Relaxed structures from a DFT study of the etch step (*Ge)(*GeH)2Ge(OH) + H2O(g) → (*Ge)(*GeH)Ge(OH)2 + *GeH2 (H2O breaking the Ge-Ge chain bond) on Ge(110), with one H on each top Ge atom

They can include metastable forms, forms that only their symmetry keeps from distorting, and reference structures, such as a clean host or a free molecule. Many lattices were held, and may come from another functional. Learned potentials proposed many of the starting structures, and made any amorphous part.

A slab (60 Ge, 26 H and 2 O atoms), relaxed in r2SCAN+rVV10 with the first 24 atoms held:
88
Lattice="11.9997 0 0 0 11.3135 0 0 0 27.5" pbc="T T F"
H 2 0.518 6
H 6 0.518 6
H 10 0.518 6
H 0 3.724 6
H 4 3.724 6
H 8 3.724 6
H 2 6.175 6
H 6 6.175 6
H 10 6.175 6
H 0 9.381 6
H 4 9.381 6
H 8 9.381 6
Ge 2 1.414 7.253
Ge 6 1.414 7.253
Ge 10 1.414 7.253
Ge 0 2.828 7.253
Ge 4 2.828 7.253
Ge 8 2.828 7.253
Ge 2 7.071 7.253
Ge 6 7.071 7.253
Ge 10 7.071 7.253
Ge 0 8.485 7.253
Ge 4 8.485 7.253
Ge 8 8.485 7.253
Ge 2.001 0 9.239
Ge 10.002 0.001 9.238
Ge -0.001 4.244 9.236
Ge 4.001 4.246 9.236
Ge 8 4.244 9.24
Ge 1.999 5.657 9.238
Ge 6.002 5.657 9.239
Ge 10 5.657 9.239
Ge 0 9.899 9.238
Ge 4.002 9.9 9.235
Ge 8.005 9.899 9.237
Ge 6.003 11.31 9.231
Ge 2 1.416 11.233
Ge 6.003 1.417 11.217
Ge 10.003 1.412 11.233
Ge 0 2.833 11.235
Ge 4 2.833 11.233
Ge 8.005 2.83 11.238
Ge 1.997 7.066 11.237
Ge 6.007 7.062 11.24
Ge 10.002 7.059 11.242
Ge -0.001 8.486 11.237
Ge 4.002 8.476 11.225
Ge 8.006 8.482 11.232
Ge 1.998 0.003 13.23
Ge 10.002 0.013 13.237
Ge 0 4.232 13.245
Ge 4 4.246 13.235
Ge 6.012 5.646 13.241
Ge 9.997 5.643 13.244
Ge 1.996 5.657 13.239
Ge 3.999 9.9 13.213
Ge 8.014 9.892 13.231
Ge 11.996 9.9 13.235
Ge 6.01 11.299 13.198
Ge 8.001 4.209 13.262
Ge 1.996 1.423 15.214
Ge 5.998 1.434 15.162
Ge 10.008 1.397 15.247
Ge 3.989 2.815 15.214
Ge 11.992 2.803 15.225
Ge 1.998 7.089 15.217
Ge 6.017 7.086 15.212
Ge 10.005 7.079 15.217
Ge -0.001 8.478 15.219
Ge 4.009 8.464 15.187
Ge 8.014 8.478 15.219
Ge 8.019 2.791 15.268
H 4.01 9.386 16.445
H 2.005 0.505 16.463
H 10.043 0.459 16.467
H 0.006 3.709 16.482
H 4.014 3.7 16.478
H 7.979 3.726 16.488
H 2.013 6.187 16.476
H 5.995 6.19 16.475
H 10.006 6.179 16.478
H 0.002 9.378 16.479
H 8.015 9.385 16.472
O 6.023 0.353 16.635
H 5.372 10.956 16.581
H 7.371 0.699 17.802
O 8.148 1.101 18.231
H 7.801 1.502 19.033

A slab (60 Ge, 26 H and 2 O atoms), relaxed in r2SCAN+rVV10 with the first 24 atoms held:
88
Lattice="11.9997 0 0 0 11.3135 0 0 0 27.5" pbc="T T F"
H 2 0.518 6
H 6 0.518 6
H 10 0.518 6
H 0 3.724 6
H 4 3.724 6
H 8 3.724 6
H 2 6.175 6
H 6 6.175 6
H 10 6.175 6
H 0 9.381 6
H 4 9.381 6
H 8 9.381 6
Ge 2 1.414 7.253
Ge 6 1.414 7.253
Ge 10 1.414 7.253
Ge 0 2.828 7.253
Ge 4 2.828 7.253
Ge 8 2.828 7.253
Ge 2 7.071 7.253
Ge 6 7.071 7.253
Ge 10 7.071 7.253
Ge 0 8.485 7.253
Ge 4 8.485 7.253
Ge 8 8.485 7.253
Ge 2.009 0.002 9.231
Ge 4.005 4.244 9.24
Ge 7.995 4.235 9.248
Ge 11.993 4.235 9.234
Ge 1.993 5.647 9.229
Ge 6.003 5.659 9.238
Ge 9.998 5.657 9.237
Ge 0.011 9.91 9.23
Ge 4.003 9.9 9.241
Ge 7.999 9.903 9.236
Ge 10 11.308 9.237
Ge 6.004 0.003 9.251
Ge 2.006 1.404 11.23
Ge 9.994 1.394 11.24
Ge 4.005 2.817 11.233
Ge 8.003 2.815 11.25
Ge 11.991 2.806 11.219
Ge 1.993 7.052 11.222
Ge 6.003 7.081 11.224
Ge 10.025 7.113 11.201
Ge 0.016 8.52 11.234
Ge 3.985 8.467 11.226
Ge 8.006 8.498 11.234
Ge 5.993 1.396 11.275
Ge 2.01 0.002 13.234
Ge 4.048 4.226 13.229
Ge 11.987 4.227 13.193
Ge 8.054 4.304 13.183
Ge 2.001 5.592 13.185
Ge 6.03 5.662 13.207
Ge 10.04 5.716 13.182
Ge 11.987 9.938 13.243
Ge 5.962 11.232 13.246
Ge 9.959 0.025 13.273
Ge 3.959 9.818 13.261
Ge 7.992 9.876 13.26
Ge 1.997 1.493 15.169
Ge 11.979 2.825 15.182
Ge 1.951 6.979 15.155
Ge 6.01 7.033 15.213
Ge 10.032 7.111 15.193
Ge 3.952 8.326 15.219
Ge 7.997 8.44 15.229
Ge 0.032 8.476 15.185
Ge 9.957 1.47 15.254
Ge 4.034 2.852 15.256
Ge 5.607 0.962 15.444
Ge 8.366 3.301 15.363
H 7.008 3.172 16.049
H 9.114 4.376 16.167
H 1.957 0.586 16.438
O 7.138 0.793 16.378
H 0.02 3.744 16.428
H 1.891 6.077 16.413
H 6.033 6.092 16.444
H 9.995 0.605 16.531
H 3.997 3.741 16.514
H 10.101 6.227 16.459
H 0.09 9.346 16.466
H 8.001 9.333 16.493
H 3.835 9.066 16.56
O 4.73 11.174 16.56
H 3.77 11.276 16.55
H 6.918 0.203 17.113

A slab (60 Ge, 26 H and 2 O atoms), relaxed in r2SCAN+rVV10 with the first 24 atoms held:
88
Lattice="11.9997 0 0 0 11.3135 0 0 0 27.5" pbc="T T F"
H 2 0.518 6
H 6 0.518 6
H 10 0.518 6
H 0 3.724 6
H 4 3.724 6
H 8 3.724 6
H 2 6.175 6
H 6 6.175 6
H 10 6.175 6
H 0 9.381 6
H 4 9.381 6
H 8 9.381 6
Ge 2 1.414 7.253
Ge 6 1.414 7.253
Ge 10 1.414 7.253
Ge 0 2.828 7.253
Ge 4 2.828 7.253
Ge 8 2.828 7.253
Ge 2 7.071 7.253
Ge 6 7.071 7.253
Ge 10 7.071 7.253
Ge 0 8.485 7.253
Ge 4 8.485 7.253
Ge 8 8.485 7.253
Ge 2 0.001 9.239
Ge 10 0.001 9.238
Ge 3.997 4.246 9.235
Ge 7.998 4.244 9.239
Ge 11.996 4.245 9.236
Ge 1.996 5.657 9.238
Ge 5.999 5.657 9.239
Ge 9.997 5.657 9.239
Ge -0.001 9.901 9.237
Ge 4 9.901 9.235
Ge 8.003 9.899 9.239
Ge 6.002 11.31 9.232
Ge 1.999 1.415 11.234
Ge 6.001 1.416 11.222
Ge 10.001 1.411 11.236
Ge 3.998 2.832 11.23
Ge 8.002 2.831 11.238
Ge 11.998 2.833 11.233
Ge 1.997 7.071 11.233
Ge 6.005 7.066 11.239
Ge 9.999 7.063 11.239
Ge 4.001 8.481 11.227
Ge 8.003 8.486 11.237
Ge 11.997 8.488 11.234
Ge 1.999 0.002 13.231
Ge 10.005 0.007 13.237
Ge 0.002 4.239 13.237
Ge 3.999 4.251 13.225
Ge 1.997 5.665 13.234
Ge 6.008 5.656 13.242
Ge 10.001 5.654 13.242
Ge 0 9.896 13.237
Ge 3.998 9.9 13.22
Ge 8.012 9.892 13.242
Ge 6.008 11.302 13.208
Ge 8.002 4.227 13.251
Ge 2.001 1.429 15.213
Ge 10.021 1.404 15.236
Ge 6 1.455 15.161
Ge 0.002 2.815 15.217
Ge 3.988 2.829 15.205
Ge 8.03 2.8 15.242
Ge 1.999 7.089 15.219
Ge 6.016 7.09 15.217
Ge 10.002 7.081 15.221
Ge 4.008 8.467 15.195
Ge 8.012 8.481 15.233
Ge 11.998 8.475 15.222
H 2.011 0.521 16.468
H 10.033 0.493 16.479
H 0.013 3.721 16.473
H 4.003 3.72 16.464
H 7.999 3.705 16.488
H 2.013 6.182 16.475
H 5.993 6.187 16.476
H 10.01 6.172 16.475
H -0.001 9.38 16.478
H 4.006 9.387 16.453
H 8.02 9.38 16.489
H 5.346 11.016 16.605
O 6.015 0.399 16.653
H 7.43 0.167 17.773
O 8.245 0.07 18.298
H 7.984 0.285 19.197

A slab (60 Ge, 26 H and 2 O atoms), relaxed in r2SCAN+rVV10 with the first 24 atoms held:
88
Lattice="11.9997 0 0 0 11.3135 0 0 0 27.5" pbc="T T F"
H 2 0.518 6
H 6 0.518 6
H 10 0.518 6
H 0 3.724 6
H 4 3.724 6
H 8 3.724 6
H 2 6.175 6
H 6 6.175 6
H 10 6.175 6
H 0 9.381 6
H 4 9.381 6
H 8 9.381 6
Ge 2 1.414 7.253
Ge 6 1.414 7.253
Ge 10 1.414 7.253
Ge 0 2.828 7.253
Ge 4 2.828 7.253
Ge 8 2.828 7.253
Ge 2 7.071 7.253
Ge 6 7.071 7.253
Ge 10 7.071 7.253
Ge 0 8.485 7.253
Ge 4 8.485 7.253
Ge 8 8.485 7.253
Ge 1.999 0 9.238
Ge 10.001 0.001 9.239
Ge 3.996 4.245 9.236
Ge 7.997 4.244 9.237
Ge 11.997 4.244 9.237
Ge 1.996 5.658 9.238
Ge 5.998 5.657 9.239
Ge 9.997 5.657 9.238
Ge -0.001 9.901 9.236
Ge 3.999 9.9 9.235
Ge 8.003 9.9 9.238
Ge 6.001 11.31 9.232
Ge 2.001 1.412 11.235
Ge 6 1.415 11.221
Ge 10 1.411 11.238
Ge 0.001 2.83 11.234
Ge 3.999 2.831 11.231
Ge 8.001 2.83 11.233
Ge 1.997 7.07 11.234
Ge 6.002 7.065 11.238
Ge 9.998 7.064 11.236
Ge 4 8.482 11.228
Ge 8.001 8.486 11.236
Ge 11.996 8.488 11.233
Ge 2 0.002 13.235
Ge 10 0.002 13.24
Ge 0.002 4.239 13.237
Ge 3.999 4.239 13.234
Ge 7.998 4.229 13.243
Ge 9.999 5.65 13.234
Ge 2.001 5.66 13.234
Ge 6.002 5.654 13.239
Ge 0.001 9.897 13.234
Ge 4 9.901 13.221
Ge 8.005 9.892 13.241
Ge 6.005 11.309 13.212
Ge 2.002 1.428 15.216
Ge 10.004 1.421 15.225
Ge 6.003 1.455 15.171
Ge 0.001 2.812 15.218
Ge 3.988 2.83 15.227
Ge 8.017 2.82 15.242
Ge 2.001 7.086 15.218
Ge 6.01 7.083 15.22
Ge 10.003 7.075 15.213
Ge -0.001 8.469 15.212
Ge 4.007 8.467 15.196
Ge 8.009 8.47 15.225
H 1.999 0.515 16.47
H 10.014 0.51 16.477
H 0.005 3.717 16.475
H 3.988 3.732 16.471
H 8.004 3.727 16.483
H 2.011 6.184 16.476
H 5.99 6.18 16.477
H 10.012 6.17 16.47
H 4.004 9.39 16.454
H 8.015 9.374 16.48
H 11.997 9.372 16.47
O 6.082 0.365 16.639
H 5.373 11.021 16.619
H 6.025 1.615 18.018
O 5.994 2.504 18.415
H 6.04 2.361 19.364

A slab (60 Ge, 26 H and 2 O atoms), relaxed in r2SCAN+rVV10 with the first 24 atoms held:
88
Lattice="11.9997 0 0 0 11.3135 0 0 0 27.5" pbc="T T F"
H 2 0.518 6
H 6 0.518 6
H 10 0.518 6
H 0 3.724 6
H 4 3.724 6
H 8 3.724 6
H 2 6.175 6
H 6 6.175 6
H 10 6.175 6
H 0 9.381 6
H 4 9.381 6
H 8 9.381 6
Ge 2 1.414 7.253
Ge 6 1.414 7.253
Ge 10 1.414 7.253
Ge 0 2.828 7.253
Ge 4 2.828 7.253
Ge 8 2.828 7.253
Ge 2 7.071 7.253
Ge 6 7.071 7.253
Ge 10 7.071 7.253
Ge 0 8.485 7.253
Ge 4 8.485 7.253
Ge 8 8.485 7.253
Ge 2.001 0 9.239
Ge 10 -0.001 9.235
Ge 3.998 4.246 9.235
Ge 7.998 4.244 9.238
Ge 11.998 4.245 9.235
Ge 1.998 5.657 9.237
Ge 5.999 5.658 9.24
Ge 9.997 5.658 9.239
Ge 0.001 9.901 9.236
Ge 4 9.899 9.237
Ge 8.002 9.899 9.238
Ge 6.001 11.31 9.232
Ge 2.003 1.412 11.235
Ge 5.998 1.41 11.223
Ge 10.001 1.412 11.229
Ge 0.002 2.828 11.229
Ge 4.002 2.832 11.23
Ge 7.998 2.827 11.234
Ge 2.001 7.07 11.231
Ge 6.002 7.067 11.24
Ge 9.998 7.066 11.237
Ge 0 8.484 11.231
Ge 4.001 8.486 11.237
Ge 8 8.487 11.238
Ge 2.005 0 13.235
Ge 5.996 0.001 13.22
Ge 0.006 4.242 13.227
Ge 4.002 4.243 13.231
Ge 7.997 4.23 13.243
Ge 10 5.648 13.235
Ge 2.003 5.659 13.227
Ge 6.003 5.66 13.245
Ge 0.007 9.891 13.234
Ge 4.002 9.893 13.241
Ge 7.995 9.898 13.241
Ge 10.003 11.302 13.219
Ge 2.012 1.424 15.217
Ge 5.991 1.418 15.206
Ge 10.023 1.437 15.178
Ge 0.022 2.82 15.208
Ge 3.999 2.823 15.214
Ge 8.005 2.802 15.234
Ge 2.01 7.078 15.21
Ge 5.999 7.092 15.226
Ge 9.998 7.076 15.212
Ge 0.003 8.456 15.209
Ge 3.999 8.48 15.23
Ge 8.005 8.475 15.223
H 10.085 0.496 16.426
H 2.002 0.521 16.475
H 3.986 3.728 16.463
H 8.031 3.706 16.484
H 11.993 3.714 16.474
H 1.998 6.165 16.463
H 6.004 6.179 16.479
H 10.004 6.17 16.47
H 3.981 9.382 16.483
H 8.031 9.379 16.482
H 11.997 9.362 16.467
O 5.885 0.264 16.573
H 6.606 0.409 17.22
H 8.826 0.534 17.742
O 8.042 0.618 18.305
H 8.094 11.188 18.914

A slab (60 Ge, 26 H and 2 O atoms), relaxed in r2SCAN+rVV10 with the first 24 atoms held:
88
Lattice="11.9997 0 0 0 11.3135 0 0 0 27.5" pbc="T T F"
H 2 0.518 6
H 6 0.518 6
H 10 0.518 6
H 0 3.724 6
H 4 3.724 6
H 8 3.724 6
H 2 6.175 6
H 6 6.175 6
H 10 6.175 6
H 0 9.381 6
H 4 9.381 6
H 8 9.381 6
Ge 2 1.414 7.253
Ge 6 1.414 7.253
Ge 10 1.414 7.253
Ge 0 2.828 7.253
Ge 4 2.828 7.253
Ge 8 2.828 7.253
Ge 2 7.071 7.253
Ge 6 7.071 7.253
Ge 10 7.071 7.253
Ge 0 8.485 7.253
Ge 4 8.485 7.253
Ge 8 8.485 7.253
Ge 2 0 9.239
Ge 9.998 0 9.236
Ge 0 4.245 9.235
Ge 3.998 4.245 9.235
Ge 7.999 4.245 9.237
Ge 1.999 5.658 9.237
Ge 5.999 5.657 9.239
Ge 9.999 5.657 9.238
Ge 3.999 9.899 9.237
Ge 8.001 9.899 9.238
Ge 11.998 9.902 9.236
Ge 6 11.31 9.231
Ge 2.001 1.412 11.236
Ge 5.996 1.412 11.221
Ge 9.999 1.413 11.232
Ge 0.001 2.829 11.23
Ge 4 2.833 11.232
Ge 7.996 2.828 11.233
Ge 2.002 7.069 11.232
Ge 6.001 7.066 11.239
Ge 9.999 7.065 11.236
Ge 0.001 8.484 11.23
Ge 4.001 8.486 11.236
Ge 8.001 8.485 11.236
Ge 0.004 4.241 13.227
Ge 4.001 4.241 13.236
Ge 7.995 4.235 13.24
Ge 10 5.649 13.234
Ge 2.001 5.659 13.23
Ge 5.999 5.662 13.246
Ge 0.005 9.891 13.231
Ge 4.001 9.892 13.239
Ge 7.996 9.896 13.238
Ge 2.004 11.312 13.234
Ge 5.997 11.311 13.213
Ge 10.002 11.301 13.221
Ge 2.012 1.423 15.217
Ge 5.998 1.41 15.198
Ge 10.023 1.426 15.187
Ge 0.019 2.815 15.205
Ge 4.003 2.817 15.217
Ge 8.009 2.798 15.22
Ge 2.009 7.081 15.211
Ge 5.997 7.092 15.227
Ge 9.998 7.079 15.209
Ge 0.003 8.461 15.208
Ge 3.999 8.482 15.231
Ge 8.003 8.474 15.222
H 10.053 0.512 16.447
H 1.995 0.521 16.475
H 3.992 3.719 16.469
H 8.031 3.691 16.483
H 11.992 3.709 16.471
H 1.993 6.169 16.464
H 6.003 6.179 16.479
H 10.006 6.175 16.469
H 3.98 9.384 16.485
H 8.033 9.377 16.481
H 11.99 9.369 16.465
O 5.921 0.24 16.555
H 6.567 0.457 17.257
H 8.609 1.266 18.068
O 7.939 0.694 18.46
H 8.358 11.14 18.48

A slab (60 Ge, 26 H and 2 O atoms), relaxed in r2SCAN+rVV10 with the first 24 atoms held:
88
Lattice="11.9997 0 0 0 11.3135 0 0 0 27.5" pbc="T T F"
H 2 0.518 6
H 6 0.518 6
H 10 0.518 6
H 0 3.724 6
H 4 3.724 6
H 8 3.724 6
H 2 6.175 6
H 6 6.175 6
H 10 6.175 6
H 0 9.381 6
H 4 9.381 6
H 8 9.381 6
Ge 2 1.414 7.253
Ge 6 1.414 7.253
Ge 10 1.414 7.253
Ge 0 2.828 7.253
Ge 4 2.828 7.253
Ge 8 2.828 7.253
Ge 2 7.071 7.253
Ge 6 7.071 7.253
Ge 10 7.071 7.253
Ge 0 8.485 7.253
Ge 4 8.485 7.253
Ge 8 8.485 7.253
Ge 9.989 0.006 9.23
Ge 0.006 4.238 9.231
Ge 4.012 4.235 9.234
Ge 7.996 4.233 9.249
Ge 10.002 5.644 9.229
Ge 2.007 5.655 9.232
Ge 6.004 5.659 9.239
Ge 4.009 9.905 9.236
Ge 7.995 9.906 9.241
Ge 11.984 9.915 9.224
Ge 2.002 11.302 9.23
Ge 5.997 0.016 9.272
Ge 2.01 1.391 11.227
Ge 10.001 1.396 11.238
Ge 0.012 2.803 11.21
Ge 3.994 2.825 11.234
Ge 7.996 2.806 11.249
Ge 1.979 7.14 11.174
Ge 6.013 7.08 11.227
Ge 10.003 7.051 11.22
Ge 4.013 8.504 11.237
Ge 8.021 8.481 11.23
Ge 11.976 8.516 11.217
Ge 6.002 1.392 11.33
Ge 3.888 4.375 13.113
Ge 0.009 4.24 13.172
Ge 7.954 4.206 13.247
Ge 9.988 5.593 13.187
Ge 5.968 5.651 13.204
Ge 1.92 5.762 13.151
Ge 0.022 9.896 13.245
Ge 2.033 11.31 13.245
Ge 10.017 11.301 13.244
Ge 8.048 9.821 13.278
Ge 4.021 9.875 13.273
Ge 6.053 11.243 13.348
H 5.214 2.412 14.767
Ge 3.852 3.049 15.107
Ge 2.046 1.456 15.201
Ge 10.083 1.484 15.175
Ge 0.07 2.856 15.167
Ge 6.002 7.023 15.208
Ge 10.056 6.966 15.171
Ge 1.995 7.076 15.201
Ge 8.059 8.316 15.222
Ge 4.014 8.43 15.237
Ge 11.99 8.443 15.208
Ge 8.059 2.838 15.284
Ge 6.45 0.996 15.572
H 10.144 0.58 16.445
H 0.038 3.763 16.422
H 4.027 3.862 16.391
H 1.972 6.099 16.403
H 5.981 6.088 16.443
H 10.109 6.054 16.423
H 2.072 0.623 16.499
H 8.132 3.76 16.518
H 4.01 9.331 16.496
H 11.932 9.334 16.474
H 8.137 9.068 16.559
H 8.306 11.245 16.591
O 5.016 1.002 16.666
O 7.347 11.202 16.687
H 5.269 0.476 17.436

A slab (60 Ge, 26 H and 2 O atoms), relaxed in r2SCAN+rVV10 with the first 24 atoms held:
88
Lattice="11.9997 0 0 0 11.3135 0 0 0 27.5" pbc="T T F"
H 2 0.518 6
H 6 0.518 6
H 10 0.518 6
H 0 3.724 6
H 4 3.724 6
H 8 3.724 6
H 2 6.175 6
H 6 6.175 6
H 10 6.175 6
H 0 9.381 6
H 4 9.381 6
H 8 9.381 6
Ge 2 1.414 7.253
Ge 6 1.414 7.253
Ge 10 1.414 7.253
Ge 0 2.828 7.253
Ge 4 2.828 7.253
Ge 8 2.828 7.253
Ge 2 7.071 7.253
Ge 6 7.071 7.253
Ge 10 7.071 7.253
Ge 0 8.485 7.253
Ge 4 8.485 7.253
Ge 8 8.485 7.253
Ge 2.011 0.009 9.236
Ge 7.989 4.234 9.234
Ge 11.993 4.238 9.231
Ge 1.997 5.643 9.228
Ge 5.995 5.658 9.238
Ge 9.994 5.656 9.235
Ge 0.017 9.915 9.223
Ge 4.004 9.906 9.239
Ge 7.991 9.907 9.234
Ge 10 11.302 9.23
Ge 6.002 0.017 9.276
Ge 4.003 4.231 9.25
Ge 9.993 1.39 11.227
Ge 8.006 2.82 11.229
Ge 11.991 2.804 11.211
Ge 1.994 7.051 11.219
Ge 5.985 7.08 11.226
Ge 10.023 7.144 11.176
Ge 0.025 8.521 11.219
Ge 3.977 8.478 11.225
Ge 7.986 8.504 11.233
Ge 1.999 1.394 11.251
Ge 5.994 1.393 11.338
Ge 4 2.809 11.253
Ge 8.12 4.372 13.101
Ge 10.084 5.763 13.15
Ge 9.971 0.002 13.247
Ge 11.99 4.236 13.176
Ge 2.011 5.589 13.182
Ge 6.036 5.636 13.19
Ge 11.983 9.9 13.246
Ge 1.977 0.006 13.277
Ge 4.042 4.2 13.256
Ge 3.943 9.836 13.261
Ge 7.985 9.877 13.267
Ge 5.948 11.238 13.361
H 6.808 2.369 14.697
Ge 8.141 3.036 15.084
Ge 1.924 1.47 15.239
Ge 9.962 1.465 15.2
Ge 11.946 2.853 15.169
Ge 1.933 6.959 15.169
Ge 6.025 7.007 15.191
Ge 10.015 7.072 15.203
Ge 3.954 8.274 15.161
Ge 7.998 8.431 15.23
Ge 0.012 8.451 15.211
Ge 3.937 2.839 15.294
Ge 5.538 1.005 15.582
H 7.926 3.85 16.361
H 11.941 3.778 16.412
H 1.914 6.059 16.429
H 6.02 6.088 16.437
H 10.033 6.097 16.407
H 4.275 10.462 16.434
H 1.823 0.581 16.496
H 9.918 0.626 16.493
H 3.892 3.782 16.513
H 3.866 8.994 16.536
H 0.075 9.335 16.481
H 7.981 9.329 16.492
O 4.546 0.029 16.73
O 6.952 1.099 16.703
H 6.702 0.567 17.47

A slab (60 Ge, 26 H and 2 O atoms), relaxed in r2SCAN+rVV10 with the first 24 atoms held:
88
Lattice="11.9997 0 0 0 11.3135 0 0 0 27.5" pbc="T T F"
H 2 0.518 6
H 6 0.518 6
H 10 0.518 6
H 0 3.724 6
H 4 3.724 6
H 8 3.724 6
H 2 6.175 6
H 6 6.175 6
H 10 6.175 6
H 0 9.381 6
H 4 9.381 6
H 8 9.381 6
Ge 2 1.414 7.253
Ge 6 1.414 7.253
Ge 10 1.414 7.253
Ge 0 2.828 7.253
Ge 4 2.828 7.253
Ge 8 2.828 7.253
Ge 2 7.071 7.253
Ge 6 7.071 7.253
Ge 10 7.071 7.253
Ge 0 8.485 7.253
Ge 4 8.485 7.253
Ge 8 8.485 7.253
Ge 9.992 0.002 9.23
Ge 0.006 4.237 9.232
Ge 4.006 4.237 9.244
Ge 7.996 4.242 9.243
Ge 10.007 5.648 9.23
Ge 2.003 5.658 9.237
Ge 5.999 5.66 9.238
Ge 4.003 9.903 9.235
Ge 7.998 9.9 9.241
Ge 11.989 9.909 9.229
Ge 2.001 11.307 9.236
Ge 5.999 0.003 9.252
Ge 2.008 1.393 11.238
Ge 9.997 1.403 11.229
Ge 0.01 2.806 11.216
Ge 3.998 2.814 11.242
Ge 7.998 2.817 11.238
Ge 1.979 7.118 11.199
Ge 6.002 7.082 11.225
Ge 10.007 7.054 11.224
Ge 4.001 8.501 11.235
Ge 8.017 8.471 11.23
Ge 11.984 8.52 11.234
Ge 6.008 1.397 11.278
Ge 9.995 0.002 13.234
Ge 0.016 4.231 13.188
Ge 7.956 4.225 13.234
Ge 3.946 4.305 13.171
Ge 10 5.595 13.189
Ge 1.961 5.718 13.177
Ge 5.971 5.659 13.203
Ge 0.017 9.936 13.244
Ge 2.043 0.028 13.275
Ge 8.042 9.823 13.267
Ge 4.01 9.88 13.264
Ge 6.041 11.24 13.26
Ge 10.019 1.499 15.165
Ge 0.036 2.833 15.177
Ge 5.987 7.03 15.208
Ge 10.047 6.983 15.162
Ge 1.971 7.106 15.19
Ge 8.043 8.326 15.222
Ge 4.002 8.439 15.23
Ge 11.972 8.474 15.186
Ge 2.056 1.476 15.254
Ge 7.98 2.858 15.267
Ge 3.664 3.292 15.346
Ge 6.41 0.964 15.465
H 5.041 3.145 15.989
H 2.951 4.362 16.187
H 10.067 0.59 16.434
O 4.884 0.775 16.404
H 11.987 3.757 16.42
H 5.963 6.09 16.441
H 10.108 6.083 16.421
H 2.015 0.609 16.529
H 8.033 3.755 16.52
H 1.905 6.218 16.453
H 3.998 9.328 16.496
H 11.925 9.344 16.467
H 8.263 0.012 16.583
H 8.136 9.071 16.561
O 7.305 11.201 16.593
H 5.121 0.227 17.166
